formula	symmetry	functional	result
Ir5ZnAl4	P4/mmm	r2SCAN meta-GGA	volume-normalised absorption cross-section of a small spherical particle in water over 400–700 nm 16 μm²/μm³; volume-normalised absorption cross-section of a small spherical particle in water over 700–1350 nm 7.4 μm²/μm³
MgHgSe2O8	No. 12	r2SCAN meta-GGA	average QTAIM atomic volume of Mg 4.7 Å³; average QTAIM atomic volume of Hg 19.4 Å³; average QTAIM atomic volume of Se 8.4 Å³; average QTAIM atomic volume of O 15.7 Å³
Mn4HgBr8	No. 166	r2SCAN+U+rVV10	net magnetization 0.51 T
Au2AgCu5	No. 55	r2SCAN meta-GGA	imaginary part of the interband dielectric function at 3 eV 7.0; imaginary part of the interband dielectric function at 5 eV 4.8